Q: What does DFT (r2SCAN) give for InGa2N3 (P63mc)?
A: The volume is 12.7 Å³/atom.

Q: What does DFT (PBEsol) give for CuZn2As2O8 (P-1) (+0.75% biaxial strain in the (010) plane)?
A: The lattice constant a is 5.137 Å, the lattice constant b is 5.294 Å, the lattice constant c is 6.788 Å, the density is 4.944 g/cm³, the mean distance to the nearest neighbour is 1.767 Å and the shortest distance from Cu to its first shell of neighbours is 1.905 Å.
In the lab, unstrained CuZn2As2O8 (stranskiite, P-1) shows a density of 5.23 g/cm³.